First-principles data

| compound | system | functional | remark | TS energy vs. gas-phase reactant [eV] |
|---|---|---|---|---|
| reaction Ru(CH3)Cp(CO)2* → RuCp(CO)2* + CH3* on Ru(0001) precovered with 10.1 O per nm² | A = 1.59 nm² | optB88-vdW//rev-vdW-DF2 | the same calculation in rev-vdW-DF2 missed its lab check on clean surfaces' barriers; any barrier to entering the layer is left out | -0.31 |
| the reaction Rh(acac)(cod)* → Rh(cyclo[CH2CH2CHCHCH2CHCHCH])(acac)* + H* on Rh(111) precovered with 5.1 O per nm² | 1.57 nm² cell, acac: acetylacetonate, cod: 1,5-cyclooctadiene | rev-vdW-DF2 | this method missed its lab check on clean surfaces' barriers; any barrier to entering the layer is left out | -0.95 |
| transfer of one hydrogen atom from CH3CH2OH* to the surface, leaving CH3CH2O*, on Mo(110) initially covered with 2.3 Cp rings/nm² | A = 1.75 nm² | RPBE//rev-vdW-DF2 | any barrier to entering the layer is left out | 0.65 |